Compound  Space group  Case  Functional  Result
HfZr3NbN5  Cm  C substituting for N (site 5 of 5), 1 in 15  hybrid DFT (HSE06)  average DOS within approximately ±0.4 eV of the Fermi level 0.274 states/eV per atom
IrRhIn2  Fm-3m  -  DFT (r2SCAN)  average DOS within approximately ±0.4 eV of the Fermi level 0.483 states/eV per atom
NbMo4Pt2Cu  P-4m2  neutral vacancy on the Nb sublattice, supercell size: 32 atoms  hybrid DFT (HSE06)  average DOS within approximately ±0.4 eV of the Fermi level 0.665 states/eV per atom
Ti2CoAl3  P63/mmc  Ru-for-Co substitution, Ru doping level: 25%  DFT (r2SCAN)  average DOS within approximately ±0.4 eV of the Fermi level 0.656 states/eV per atom; spin polarization ratio near the Fermi energy 8.92 %; M_tot per cell 9.517 Bohr magnetons; largest atomic spin magnetic moment 0.775 Bohr magnetons
VRu2Zn  P4/mmm  -  vdW-DF3-opt2  average DOS within approximately ±0.4 eV of the Fermi level 0.713 states/eV per atom
Ba6IrPtAu2  R3  Hg substituting for Au (site 2 of 2), 25% Hg  DFT (r2SCAN)  average DOS within approximately ±0.4 eV of the Fermi level 0.650 states/eV per atom
Sr3AlO  Pm-3m  neutral O vacancy, 40-atom cell  optB88-vdW  average DOS within approximately ±0.4 eV of the Fermi level 0.729 states/eV per atom
HfTi6SiC4  P-6m2  neutral vacancy on the Ti sublattice (site 3 of 3), supercell size: 48 atoms  hybrid DFT (HSE06)  average DOS within approximately ±0.4 eV of the Fermi level 0.324 states/eV per atom
Y5Ir2Sb  I4/mcm  La-for-Y substitution (3-fold site), La doping level: 5%  vdW-DF-cx  average DOS within approximately ±0.4 eV of the Fermi level 0.877 states/eV per atom
V15Rh  Pm-3m  -  SG4  average DOS within approximately ±0.4 eV of the Fermi level 1.440 states/eV per atom
CaCo2SiP  I4mm  -  DFT (r2SCAN)  average DOS within approximately ±0.4 eV of the Fermi level 0.559 states/eV per atom
Sc5SbTe4  I4/m  neutral Te vacancy, 30-atom cell  DFT (PBEsol)  average DOS within approximately ±0.4 eV of the Fermi level 0.649 states/eV per atom